First-principles data

Stillinger-Weber (force field) predicts that monoclinic Zn5SeTe4 (space group No. 8) has a bulk modulus K of 62 GPa.
PBEsol gives orthorhombic Ag7AuSn (space group No. 44) a bulk modulus K of 116 GPa.
PBEsol predicts that orthorhombic SrGa2Te4 (space group No. 66) has a bulk modulus K of 27 GPa.
PET-OMAD-S+D3(BJ) (machine-learned potential) gives monoclinic In2Al4Te5Se (space group No. 8) a bulk modulus K of 30 GPa.
PBEsol predicts that monoclinic BaSrSH2 (space group No. 12) has a bulk modulus K of 40 GPa.
PBEsol gives trigonal Ta4Nb5 (space group No. 164) a bulk modulus K of 196 GPa.
PET-OMAD-S (machine-learned potential) predicts that tetragonal Hf2ZnIn (space group No. 123) has a bulk modulus K of 106 GPa.
PET-MAD-S 1.6 (machine-learned potential) gives rhombohedral MgHf2C (space group No. 160) a bulk modulus K of 84 GPa.
PBEsol predicts that tetragonal Cu2InGaSe4 (space group No. 82) has a bulk modulus K of 25 GPa.
HSE06 predicts that tetragonal La2Au4CuGa3 (space group No. 115) has a bulk modulus K of 97 GPa.
MACE-MPA-0 (machine-learned potential) predicts that triclinic TaNb3P8 (space group No. 1) has a bulk modulus K of 159 GPa.
PET-OMAD-S (machine-learned potential) predicts that orthorhombic HfZr4Al (space group No. 38) has a bulk modulus K of 97 GPa.
r2SCAN gives Mg2YAg (space group Imm2) a bulk modulus K of 55 GPa.
r2SCAN gives monoclinic Y4SiPTe2 (space group No. 10) a bulk modulus K of 71 GPa.
PBEsol gives tetragonal Sc5Al3N8 (space group No. 99) a bulk modulus K of 220 GPa.
PBEsol gives rhombohedral BaCa3Sr4Cd8 (space group No. 160) a bulk modulus K of 19 GPa.
PBEsol gives tetragonal Cs4K4Te3Se (space group No. 107) a bulk modulus K of 14 GPa.
PBEsol predicts that Zn2Al3 (space group P-3m1) has a bulk modulus K of 82 GPa.
PET-OMat-S (machine-learned potential) gives rhombohedral Co3Pd3Ni (space group No. 160) a bulk modulus K of 184 GPa.
PET-OMat-S (machine-learned potential) gives trigonal In2GaAs2Sb (space group No. 164) a bulk modulus K of 55 GPa.
PET-MAD-S 1.6 (machine-learned potential) gives tetragonal MgBeSnPbAs4 (space group No. 82) a bulk modulus K of 55 GPa.
PBEsol gives tetragonal SrRhGa (space group No. 129) a bulk modulus K of 41 GPa.
PBEsol predicts that hexagonal NaLiO2 (space group No. 194) has a bulk modulus K of 64 GPa.
r²SCAN+rVV10 gives monoclinic Mo3Se2S2Te2 (space group No. 8) a bulk modulus K of 48 GPa.